First-principles data

HSE06@PBE run on SrPbO2 (R-3m), at 4 GPa finished: calculated band gap = 2.62 eV
DFT (LDA) run on Li2GeWO6 (R-3), +1.2% biaxial strain in the (10-10) plane finished: calculated band gap = 2.56 eV
DFT (PBE) run on Sr2OTe (R-3m) finished: calculated band gap = 1.08 eV
hybrid DFT (HSE06) run on tetragonal perovskite TiBaO3 finished: calculated band gap = 3.33 eV; vs measured: band gap = 3.3 eV (n-type)
HSEsol run on ordered Ga0.5Al0.5N (Pmc2_1) finished: calculated band gap = 4.12 eV
PBE+SOC run on half-Heusler TiPtGe (F-43m), +0.8% biaxial strain in the (001) plane finished: calculated band gap = 0.64 eV
DFT (r2SCAN) run on WMo2N3 (tungsten molybdenum nitride) (P6_3/mmc), at 5 GPa finished: calculated band gap = 0.00 eV
DFT (PBE) run on Ga3InO6 (Cm), at 4 GPa finished: calculated band gap = 1.69 eV; vs measured: (In0.25Ga0.75)2O3 (alloy): band gap = 4.55 eV (film)